We ran SG4 on Sr3In2Sn2(100) surface (Immm) (slab thickness = 11.4 Å) (remark: doubtful: it includes the strain energy of another functional's geometry) and found that its E_surf is 0.82 J m⁻². When BaRh2Zn(11-20) surface (R3m) (slab thickness = 4.4 Å) is calculated with HSE06 (remark: doubtful), the EA is 3.57 eV. When Ta substituting for W in WAs2 (C2/m) (16.7% Ta) is calculated with r2SCAN, the density of states N(E) averaged over approximately EF ± 0.4 eV is 0.400 states/eV per atom. When a (0001) film of EuHg3 (about 8 Å thick) is calculated with PBEsol (remark: not the ground state), the unit-cell edge length a is 6.693 Å, the nearest-neighbor distance averaged over all atoms is 3.179 Å and the thickness between the outermost atoms is 5.283 Å. When the (11-20) surface of Ba6NiCu (P-31c) (7.6 Å film) is calculated with PBEsol, the calculated VBM–CBM gap is 0.00 eV. We ran PBEsol on B4P3As (P3m1) and found that its heat of formation is -0.31 eV atom⁻¹. When MnPt5As (P4/mmm) is calculated with LDA, the density of states N(E) averaged over approximately EF ± 0.4 eV is 0.491 states/eV per atom, the spin polarisation in the vicinity of the Fermi level is 40.62 %, the highest spin moment of any atom is 3.782 Bohr magnetons, the MAE (positive for easy axis) is -0.146 meV atom⁻¹, the Ku is -1.549 MJ/m³ and the orbital magnetic moment μL of the most magnetic species is 0.043 Bohr magnetons. When Fe2Al(110) surface (I4/mmm) (slab thickness = 10.1 Å) is calculated with r2SCAN, the density of states N(E) averaged over approximately EF ± 0.2 eV is 0.589 states/eV per atom, the spin polarisation in the vicinity of the Fermi level is -31.19 % and the highest spin moment of any atom is 2.795 Bohr magnetons.